TaFeNi2 [P4/mmm]
functional: EAM (force field)
lowest Γ-point phonon frequency excluding acoustic modes (imaginary reported as negative): 150.8 cm-1

Pd4Au5 [No. 139]
functional: WC
mean density of states in a window of roughly ±0.2 eV centred on EF: 0.514 states/eV per atom